First-principles data

Compound  Space group  System  Method  Remark  Result  experiment
silicon-I  -  complex formed by Pt on a lattice site and C at an interstitial site, charge -1, spin 1/2, about Cs symmetry, nucleus: Si with 4 Si at 2.30 to 2.36 Å, 3.36 Å from the atom with the most spin, mean of 2 alike  HSE  the isotropic part lacks core polarization  principal ²⁹Si hyperfine value (smallest in size) -21.6 MHz; principal ²⁹Si hyperfine value (middle in size) -22.1 MHz; principal ²⁹Si hyperfine value (largest in size) -32.3 MHz  -
amorphous In-Ga-Zn oxide (In:Ga:Zn = 10:1:1)  -  O atom (of a hydroxyl; neighbours In at 2.07 Å (which has 6 O), In at 2.26 Å (6 O); H at 0.984 Å; 0.98 Å from the defect) at interstitial H (charge +1; as a hydroxyl; nearest metals Ga at 2.4 Å, In at 2.6 Å, In at 2.9 Å, In at 3.1 Å and In at 3.3 Å)  r2SCAN ΔSCF  a learned potential made the glass; includes a lasting rearrangement of the glass; without the cell's charged background, about 0.2 eV higher per unit of positive charge  core-level O 1s binding-energy shift (relative to its element's mean in the defect-free film) 1.20 eV  -
CoSi$_2$ (cobalt disilicide)  Fm-3m  randomly distributed C interstitials, concentration of 12.1 per 100 lattice sites, initially placed at the site identified by a DFT search  GGA-PBEsol  the interstitials may not be on their most stable site; the lattice partly rebuilt itself on relaxing; some light atoms bonded to each other; not fully relaxed  density of states at the Fermi level 0.28 states/(eV atom)  -
amorphous In-Ga-Zn oxide (In:Ga:Zn = 5:1:3)  -  O atom (bonded to 3 In and 1 Zn at 2.02 to 2.24 Å), defect-free, quenched sample 4  HSE06 on r2SCAN geometries  such values missed their lab check; a learned potential made the glass  quadrupole coupling C_Q of ¹⁷O 1.53 MHz  -
rutile TiO$_2$ supercell (8 formula units) with 4 Zr substituting for Ti  -  one special quasirandom structure, stress-free, monoclinic Cm, axes of the ideal rutile cell ordered a ≤ b  LDA  not checked against measurements; undoped rutile TiO2 comes out much too soft; includes local shifts around the defects  mean polar displacement of Ti along a 0.035 Å; mean polar displacement of Ti along b 0.035 Å; mean polar displacement of Ti along c 0.016 Å  -
wurtzite aluminum nitride  -  vacancy on the Al sublattice, defects of charge -3, no scattering by free electrons or holes, mean over crystal directions  r2SCAN + T-matrix and Boltzmann transport  this method missed its lab check on dopants that give free carriers; the defect's scattering is probably a little low; a lower structure may have been missed; this charge state may not be the stable one  threshold defect concentration (lowering the lattice thermal conductivity at 300 K by 10%) 4.5e+18 cm⁻³; threshold defect concentration (lowering the lattice thermal conductivity at 300 K by 50%) 6e+19 cm⁻³  -
Zr (zirconium)  P6$_3$/mmc  shear displacement of 1/3[-12-10] across the (10-10) slip plane, ε$_∥$ = −2% (biaxial, in-plane, tension positive)  LDA on r2SCAN geometries  not checked against measurements  unstable stacking fault energy (relaxed only along the normal) 51.6 mJ/m²  -
beta-gallium oxide  -  substitutional Cr impurity at the Ga site, Ga site with 4 O ligands, mean bond length 1.84 Å, net spin moment 0 μB when the charge is +3 and 1 μB when it is +2  DD-r2SCAN  such values missed their lab check  emission width at 0 K (electron capture at charge +3) 0.59 eV  -
β-silicon nitride  P6$_3$/m  substitutional Rh impurity at the Si site, ground-state configuration in each charge state  DD-r2SCAN  not checked against measurements  transition level above valence band (+1/0) 1.53 eV; pressure coefficient of the transition level's height above the valence band (+1/0) 4 meV/GPa; pressure coefficient of the transition level's depth below the conduction band (+1/0) 11 meV/GPa  -
Ni$_2$Si (dinickel silicide)  Pnma  (111) surface plane, outer planes as cut: Ni/Ni/Si/Si at depths of 0.0/0.2/0.7/0.9 Å, axes: 5.0 × 3.7 × 7.0 Å  rev-vdW-DF2  not checked against measurements  work function 4.91 eV  Ni2Si (Pnma): work function = 4.9 eV
gas-phase reaction Pt(acac)2 → Pt(CH3C(O)CHCO)(acac) + CH3  -  acac: acetylacetonate  a collision-limit estimate on ωB97M-V//PBE0-D3(BJ) with Lindemann falloff  not checked against measurements  log10 of an upper bound on the rate constant in s⁻¹ (300 °C, in 100 Pa of N2) -10.8  -
Hf$_{0.5}$Zr$_{0.5}$O$_2$ with the monoclinic P21/c structure, La acceptors on 6.25% of the cation sublattice, O-site vacancies (1.56%) providing charge compensation  -  coherent with the (001) plane of the polar phase at +3% biaxial strain, in its own most stable orientation, one SQS supercell (Hf$_{15}$Zr$_{15}$La$_2$O$_{63}$)  r2SCAN+rVV10  -  mean Born effective charge of La 4.31 e; mean Born effective charge of Hf 5.15 e; mean Born effective charge of Zr 5.22 e; mean Born effective charge of O -2.61 e  -
am-InGaZnO$_4$  -  O atom (bonded to 1 In, 1 Ga and 2 Zn; 2.92 Å from the defect) at an O vacancy holding one H (charge -1; as H on metal; the missing O was bonded to 2 In, 1 Ga and 1 Zn; nearest metals In at 1.6 Å, In at 2.0 Å, Zn at 2.2 Å, Ga at 3.3 Å and Ga at 3.4 Å)  HSE06 on r2SCAN geometries  such values missed their lab check; a learned potential made the glass; metals trap two of the electrons, and in HSE06 such forms are almost never as stable as charge +1  quadrupole coupling C_Q of ¹⁷O 2.16 MHz  -
fragmentation pathway [SiF$_2$Br]⁺ → SiFBr + [F]⁺ (gas phase)  -  -  ωB97M-V//ωB97X-D3(BJ)  not checked against measurements  dissociation energy at 0 K 13.55 eV  -
CaMgPd  Pnma  relaxed using the r2SCAN functional, b the shortest axis and c the longest  HSE06 + Boltzmann transport with a constant mean free path  the same calculation in r2SCAN missed its lab check  ordinary weak-field Hall coefficient at 295 K (negative if electron-like) (field along a) -1.52 ×10⁻¹⁰ m³/C; ordinary weak-field Hall coefficient at 295 K (negative if electron-like) (field along b) -0.514 ×10⁻¹⁰ m³/C; ordinary weak-field Hall coefficient at 295 K (negative if electron-like) (field along c) -0.670 ×10⁻¹⁰ m³/C; ordinary weak-field Hall coefficient at 295 K (negative if electron-like) (averaged over directions) -0.900 ×10⁻¹⁰ m³/C  -
the gas-phase reaction GaMe2(SiCl3) → GaMe2 + SiCl3  -  -  a collision-limit estimate on CCSD(T)//PBE0-D3(BJ)  not checked against measurements  log10 of an upper bound on the high-pressure rate constant in s⁻¹ (200 °C) -15.7; log10 of an upper bound on the high-pressure rate constant in s⁻¹ (300 °C) -9.8; log10 of an upper bound on the high-pressure rate constant in s⁻¹ (400 °C) -5.6  -
amorphous SiO2 of low density  -  one Ar atom, at one cell's lowest site, centred 3.37 Å from the nearest atom of the undisturbed glass, closest contact Ar to O 3.38 Å, at rest  r2SCAN+rVV10  the glass is a bond-switching model  Bader charge of Ar 0.00 e; largest displacement of an atom of the glass 0.02 Å; strain energy of the glass 0.00 eV  -
Ne–Rb pair (neutral atoms, isolated)  -  lowest state found, a positive value means Rb is the positive end of the dipole  scalar-relativistic r2SCAN  -  dipole moment (0.2 Å apart) 0.05 D; dipole moment (0.25 Å apart) -0.22 D; dipole moment (0.3 Å apart) 0.25 D; dipole moment (0.35 Å apart) 2.42 D; dipole moment (0.4 Å apart) 2.86 D; dipole moment (0.45 Å apart) 3.16 D  -
homogeneous gas reaction HfF$_4$ + SiH$_2$ → Hf(SiH$_2$F)F$_3$ (bond insertion)  -  -  transition-state theory with Eckart tunneling on PBE0-D3(BJ)//ωB97X-D3(BJ)  the same calculation in ωB97M-V missed its lab check on rates; in ωB97M-V at 300 °C it's limited by collisions, so only an upper bound; overstated, as the saddle lies below the reactants; may be far slower at low pressure  log10 of the rate constant in cm³ molecule⁻¹ s⁻¹ (100 °C, high-pressure limit) -9.4; log10 of the rate constant in cm³ molecule⁻¹ s⁻¹ (200 °C, high-pressure limit) -9.3; log10 of the rate constant in cm³ molecule⁻¹ s⁻¹ (300 °C, high-pressure limit) -9.3; log10 of the rate constant in cm³ molecule⁻¹ s⁻¹ (400 °C, high-pressure limit) -9.2  -
sapphire (alumina)  -  complex formed by H at an interstitial site and H at an interstitial site, charge +2, atom: Al with 6 O at 1.81 to 2.21 Å, 4.0 Å from the defect  HSE06 ΔSCF on r2SCAN geometries  such values missed their lab check, which had only other elements  core-level Al 2p binding-energy shift (relative to the perfect crystal) 0.83 eV  -
tricarbonyl(2,3-dimethylbutadiene)ruthenium adsorbed on Ru(0001), with a quarter layer of O in hcp hollows (2×2)  -  molecularly adsorbed at 0.99 per nm²  r2SCAN+rVV10  at best metastable, as a reacted form is lower in r2SCAN+rVV10  shortest bond from adsorbate Ru to surface Ru 2.72 Å; shortest bond from adsorbate C to surface Ru 2.17 Å; shortest bond from adsorbate O to surface Ru 2.14 Å; largest change in C-O bond length on adsorption 0.095 Å; largest change in Ru-C bond length on adsorption 0.089 Å; largest change in C-C bond length on adsorption -0.011 Å  -
GaN  P63mc  Ge on Ga's site at the I2 stacking fault on (0001), charge +1  r²SCAN  -  Bader charge of Ge (on the site nearest the fault plane) 2.05 e; distance from Ge to its nearest atom (on the site nearest the fault plane) 1.883 Å; Bader charge of Ge (far from the fault) 2.07 e; distance from Ge to its nearest atom (far from the fault) 1.882 Å  -
gaseous MoOFCl  -  name: chlorofluorooxomolybdenum  PBE0-D3(BJ)//ωB97X-D3(BJ)  the singlet is spin-contaminated, so the true gap is probably about twice this  electronic energy of the singlet relative to the triplet 0.29 eV  -
aqueous cleavage of the Si-O bond of Si(CH2Cl)(OH)2-OSiH3 (a cluster model of a low-k film or a silane's monolayer) by HF  -  3 extra explicit H2O, [etchant] = 1 M, associative pathway  LC-ωPBE-D3(BJ)/SMD//B3LYP-D4  this method missed its lab check  Gibbs energy barrier at 25 °C (largest rise from the reactants or any minimum reached first) 56.3 kJ/mol; log10 of the Eyring rate per bond in s⁻¹ (25 °C, 1 mol/L of etchant) 2.9  -